DFT results

Task: estimate the Boltzmann equation in PET-MAD, on a structure that the potential relaxed and DFT didn't result for ZnBeGe2N4 (#7) (temperature: 300).
Answer: mean lattice thermal conductivity at 300 K by the Boltzmann equation in a learned potential 43.80 W/(m K), lattice thermal conductivity in its best direction at 300 K by the Boltzmann equation in a learned potential 44.85 W/(m K), lattice thermal conductivity in its worst direction at 300 K by the Boltzmann equation in a learned potential 42.48 W/(m K), ratio of the best direction's lattice thermal conductivity to the worst's at 300 K by the Boltzmann equation in a learned potential 1.06, mean lattice thermal conductivity with one isotope of each element at 300 K by the Boltzmann equation in a learned potential 48.81 W/(m K) and mean width of the phonons, as a share of their frequency, at 300 K by the Boltzmann equation in a learned potential 0.40 %

Task: estimate the DFT-r2SCAN result for Ir2HfIn (#139).
Answer: bulk modulus 220 GPa

Task: estimate the DFT-r2SCAN result for the (111) MnFeSi2 surface (#4).
Answer: surface energy 2.01 J/m²

Q: What does DFT-r2SCAN give for Ca2BiO2(AsO4) (Cmc21)?
A: The density is 5.20 g/cm³, the energy above competing phases is -28 meV/atom and the cohesive energy is 4.94 eV/atom.

Task: estimate the DFT-HSE06 result for Bi2GeO5 (Cmc21).
Answer: theoretical band gap 3.71 eV
When Bi2GeO5 (orthorhombic, Cmc21) is measured, the optical gap is 3.35 eV (powder, nanostructure, from absorption edge near 370 nm, nanosheet microflowers, UV-vis diffuse reflectance).

Task: estimate the DFT-r2SCAN result for the (120) Li2CdSnS4 surface (#31).
Answer: surface energy 0.32 J/m²

Task: estimate the DFT-HSE06 result for NdTaO4 (#13) (remark: 4f levels left out).
Answer: theoretical least direct gap 5.95 eV and theoretical band gap with spin-orbit coupling 5.53 eV

Q: What does DFT-r2SCAN give for Zr4Cu2O (Fd-3m)?
A: The formation energy is -0.98 eV per atom.

Task: estimate the r²SCAN for the defects, against the other code's G0W0 band edges result for MgZnO2 (#156).
Answer: p-type doping limit above G0W0's valence-band top 0.91 eV and n-type doping limit below G0W0's conduction-band bottom -1.01 eV

Q: What does DFT-r2SCAN give for AgZn2BO4 (#31)?
A: The formation energy is -1.64 eV per atom.

Q: What does DFT-r2SCAN give for the (110) Ho3Cu3Sb4 surface (#220)?
A: The surface energy is 1.09 J/m².

Task: estimate the DFT-r2SCAN result for TaNiP (#62).
Answer: magnetic moment 0.00 μB per atom

Task: estimate the DFT-HSE06 result for Y2MoO3(SeO3)3 (#2).
Answer: theoretical band gap 4.18 eV

Q: What does DFT-HSE06 give for YAl3O6 (C2/c)?
A: The theoretical least direct gap is 6.54 eV.

Q: What does DFT-r2SCAN give for NbFeAl (Amm2)?
A: The root-mean-square Fermi velocity is 2.02 10⁵ m/s, the plasma frequency along a is 1.94 eV, the plasma frequency along b is 1.98 eV and the plasma frequency along c is 2.18 eV.

Task: estimate the DFT-HSE06 result for Mg4GeS6 (#9).
Answer: magnetic moment 0.00 μB per atom

Q: What does DD-RSH-CAM, as a correction to r²SCAN give for the (011) Zn3(AsO4)2 surface (#14)?
A: The ionisation energy by DD-RSH-CAM is 10.62 eV and the electron affinity by DD-RSH-CAM is 3.90 eV.

Task: estimate the r²SCAN+rVV10 result for CuGaSnS4 (#82).
Answer: formation energy -0.59 eV per atom

Task: estimate the DFT-r2SCAN result for the (11-21) surface of Hf3Nb2Ga3 (P63/mcm).
Answer: work function 4.20 eV

Q: What does DFT-r2SCAN give for the (10-11) SrGa2Sb2 surface (#166)?
A: The work function is 3.58 eV.

Task: estimate the DFT-r2SCAN result for the (10-12) Pd7B3 surface (#186).
Answer: surface energy 1.65 J/m²

Task: estimate the the study of adsorption in HSE06+D4 (starting from r²SCAN's structures) result for the (001) surface of PtAu2 (I4/mmm).
Answer: adsorption energy of H by HSE06+D4 -0.116 eV, adsorption energy of CO by HSE06+D4 -0.78 eV and adsorption energy of H less that of CO by HSE06+D4 0.66 eV

Q: What does r²SCAN+rVV10 give for Fe3Co (#123)?
A: The elongation of the equilibrium shape is 1, the flatness of the equilibrium shape is 1, the mean surface energy of the equilibrium shape is 3.082 J/m², the formation energy of a 5 nm particle is 0.141 eV per atom and the sphericity of the equilibrium shape is 0.98.

Q: What does DFT-r2SCAN give for Na2Zn2O3 (#96)?
A: The formation energy is -1.58 eV per atom.